According to SevenNet-l3i5 (machine-learned potential), Mn5Ge3 (I4/mcm) (remark: without LO-TO splitting) has a highest optical phonon frequency at Γ of 346 cm^-1.

According to SevenNet-l3i5 (machine-learned potential), HgMoO₄ (mercury molybdenum oxide) (#13) (remark: without LO-TO splitting) has a highest optical phonon frequency at Γ of 824 cm^-1.

At the PET-OMat-S (machine-learned potential) level, Mn2Fe3Pt2Ni3 (P4/mmm) (remark: not the ground state; without LO-TO splitting) shows a highest optical phonon frequency at Γ of 257 cm^-1.

According to SevenNet-0 (machine-learned potential), Pb₅SSe₄ (#71) (remark: without LO-TO splitting) has a highest optical phonon frequency at Γ of 175 cm^-1.